Simulation summary

TiSiC2 (P-4m2) / DFT (PBEsol) / Voigt–Reuss–Hill shear modulus: 72.77 GPa / Young's modulus E in the Hill approximation: 193.9 GPa / elastic constant C11: 367.7 GPa / elastic constant C12: 59.29 GPa / elastic constant C13: 143.8 GPa
ordered SrS0.25Se0.75 (P4/mmm) / r2SCAN meta-GGA / average volume per atom: 30 Å³/atom